First-principles data

Task: estimate the r2SCAN with HSE06 band edges result for the VZr/a-HfO₂ interface (remark: a learned potential made the glass; doubtful).
Answer: E_F − E_v at the interface 4.372 eV

Task: estimate the r2SCAN with HSE06 band edges result for the Au/a-HfO₂ interface (remark: a learned potential made the glass; doubtful).
Answer: E_F − E_v at the interface 2.948 eV

Q: What does r2SCAN with HSE06 band edges give for crystalline Zr3VN4 on amorphous HfO2 with 2 O/nm² between them (remark: a learned potential made the glass; doubtful)?
A: The E_F − E_v at the interface is 4.025 eV.

Q: What does r2SCAN with HSE06 band edges give for the crystalline W₃Nb/a-HfSiO₄ interface, with 2 O/nm² at the interface (remark: a learned potential made the glass; doubtful)?
A: The E_F − E_v at the interface is 4.354 eV.

Task: estimate the r2SCAN with HSE06 band edges result for the crystalline Ti₃WC₄/a-ZrO₂ interface, with 4.5 O/nm² at the interface (remark: a learned potential made the glass; doubtful).
Answer: E_F − E_v at the interface 4.211 eV

Q: What does r2SCAN with HSE06 band edges give for W3Al on amorphous HfSiO4 (remark: a learned potential made the glass; doubtful)?
A: The E_F − E_v at the interface is 4.805 eV.

Q: What does r2SCAN with HSE06 band edges give for the largely disordered Zn/a-HfO₂ interface, with 4.5 O/nm² at the interface (remark: a learned potential made the glass; doubtful)?
A: The E_F − E_v at the interface is 3.571 eV.

Task: estimate the r2SCAN with HSE06 band edges result for W3Nb on amorphous SiO2 (remark: a learned potential made the glass; doubtful).
Answer: E_F − E_v at the interface 5.053 eV

Q: What does r2SCAN with HSE06 band edges give for the largely disordered Mo₃Sr/a-HfO₂ interface, with 7 O/nm² at the interface (remark: a learned potential made the glass; doubtful)?
A: The E_F − E_v at the interface is 4.386 eV.

Task: estimate the r2SCAN with HSE06 band edges result for the crystalline Cr/a-HfO₂ interface (remark: a learned potential made the glass; doubtful).
Answer: E_F − E_v at the interface 3.951 eV

Q: What does r2SCAN with HSE06 band edges give for the Hf₃Cr/a-Al₂O₃ interface (remark: a learned potential made the glass; doubtful)?
A: The E_F − E_v at the interface is 4.819 eV.

Task: estimate the r2SCAN with HSE06 band edges result for the Al₃Ag/a-HfSiO₄ interface (remark: a learned potential made the glass; doubtful).
Answer: E_F − E_v at the interface 4.94 eV

Task: estimate the r2SCAN with hybrid band edges result for the a-Ti₀.₉Ca₀.₁O₁.₉/GaN heterojunction (remark: a learned potential made the glass).
Answer: ΔE_v (GaN relative to Ti₀.₉Ca₀.₁O₁.₉) 0.806 eV

Q: What does r2SCAN with HSE06 band edges give for the Pb₃Ta/a-HfO₂ interface (remark: a learned potential made the glass; doubtful)?
A: The E_F − E_v at the interface is 3.81 eV.

Task: estimate the r2SCAN with HSE06 band edges result for the crystalline W₃TaN₄/a-Al₂O₃ interface (remark: a learned potential made the glass; doubtful).
Answer: E_F − E_v at the interface 3.157 eV

Task: estimate the r2SCAN+rVV10 with HSE06 band edges result for monolayer BiOCl on Sn(101) (remark: this method failed a lab check: a barrier's change between two contacts, against spectra).
Answer: E_F − E_v at the interface 3.769 eV

Task: estimate the r2SCAN with HSE06 band edges result for Pd3Hf on amorphous HfO2 (remark: a learned potential made the glass; doubtful).
Answer: E_F − E_v at the interface 3.725 eV

Task: estimate the r2SCAN with HSE06 band edges result for the crystalline W₃Cr/a-Al₂O₃ interface, with 7 O/nm² at the interface (remark: a learned potential made the glass; doubtful).
Answer: E_F − E_v at the interface 3.719 eV

Q: What does r2SCAN with HSE06 band edges give for the W₃Ni/a-SiO₂ interface (remark: a learned potential made the glass; doubtful)?
A: The E_F − E_v at the interface is 4.994 eV.

Q: What does r2SCAN with hybrid band edges give for amorphous Ga0.7Sc0.3O1.5 on GaN (remark: a learned potential made the glass)?
A: The ΔE_v (GaN relative to Ga₀.₇Sc₀.₃O₁.₅) is 1.162 eV.

Q: What does r2SCAN with HSE06 band edges give for the crystalline Ti₃AlC₄/a-Al₂O₃ interface (remark: a learned potential made the glass; doubtful)?
A: The E_F − E_v at the interface is 4.658 eV.

Q: What does r2SCAN with HSE06 band edges give for the crystalline MoTiC₂/a-HfSiO₄ interface, with 2 O/nm² at the interface (remark: a learned potential made the glass; doubtful)?
A: The E_F − E_v at the interface is 3.227 eV.

Q: What does r2SCAN with HSE06 band edges give for the largely disordered BaW/a-ZrO₂ interface, with 7 O/nm² at the interface (remark: a learned potential made the glass; doubtful)?
A: The E_F − E_v at the interface is 4.299 eV.

Q: What does r2SCAN with HSE06 band edges give for Sc on amorphous Al2O3 (remark: a learned potential made the glass; doubtful)?
A: The E_F − E_v at the interface is 4.902 eV.